Calculated properties

Cd3S3TeZn (P1), Sb dopant on a Cd site (site 2 of 6), 1-in-12 replacement by MS-PBEl (remark: doubtful: it includes the strain energy of another functional's geometry) -> energy of substitution 2.25 eV
AgO8Te2Y (I-4), Nb dopant on a Te site (site 1 of 2), 1-in-8 replacement by r²SCAN -> energy of substitution -5.93 eV
KNaO6Ta2 (Fm-3m), Ca dopant on a Na site, 1-in-4 replacement by HSE (remark: doubtful: it includes the strain energy of another functional's geometry) -> energy of substitution -1.41 eV
Ga2Te5 (I4/m), Re dopant on a Ga site, 1-in-8 replacement by PET-OMat-S (machine-learned potential) -> energy of substitution 3.32 eV
Al5Pt (I4/mcm), Co dopant on a Pt site, 1-in-4 replacement by MACE-MPA-0 (machine-learned potential) -> energy of substitution 0.81 eV
fluorite-type PtSn2 (Fm-3m), Pb substituting for Pt, 1 in 8 by LDA (remark: doubtful: it includes the strain energy of another functional's geometry) -> energy of substitution 3.17 eV
Sc3Co8Sn (P3m1), Fe substituting for Co (site 1 of 4), 1 in 24 by MACE-MPA-0 (machine-learned potential) -> energy of substitution 0.03 eV
Pt3Se4 (I41/amd), Cu dopant on a Pt site (6-fold site), 1-in-12 replacement by TM (remark: doubtful: it includes the strain energy of another functional's geometry) -> energy of substitution 0.53 eV
Ca2Ga3InZn4 (P-4m2), Mg dopant on an In site, 1-in-4 replacement by optB88-vdW (remark: doubtful: it includes the strain energy of another functional's geometry) -> energy of substitution -0.13 eV
Pd3Ti2 (C2/m), Al dopant on a Pd site (next to 7 Pd and 5 Ti), 1-in-18 replacement by PET-MAD-S 1.6 (machine-learned potential) -> energy of substitution 0.28 eV
rock-salt InAs (Fm-3m), W substituting for In, 1 in 16 by HSE (remark: doubtful: it includes the strain energy of another functional's geometry) -> energy of substitution 0.97 eV
ordered AlAs0.5Sb0.5 (R-3m), Bi dopant on a Sb site, 1-in-13 replacement by GGA-PBEsol -> energy of substitution 0.28 eV